Computed values

NiVSe2 in P21/c
functional: r2SCAN+SOC
Ni orbital moment for magnetization along [1 0 −0.11]: 0.013 μB
V orbital moment for magnetization along [1 0 −0.11]: -0.017 μB
μ<sub>orb</sub> of Ni (spins ∥ b): 0.004 μB
μ<sub>orb</sub> of V (spins ∥ b): -0.011 μB

Nb2MoB2 in P4/mbm
functional: r2SCAN meta-GGA
incompressibility: 274 GPa